DFT results

a free-standing (101) film of 8 cation layers cut from polar orthorhombic (Pca21) HfO2, polar axis c, with 1 × (O²⁻ added on the positive face and O²⁻ taken off on the negative face) per 36 Å² cell / r²SCAN on r²SCAN+rVV10 geometries (remark: not checked against measurements; includes the effect of the field from its faces' net charge) / surface excess energy per unit area relative to the parent crystal, averaged over both sides: 1.986 J/m2 / ΔE vs. bulk monoclinic (P21/c): 625.7 meV per cation / reaction energy ΔE_r for placing charges on the bare slab's two surfaces (per pair, exothermic if negative): -0.508 eV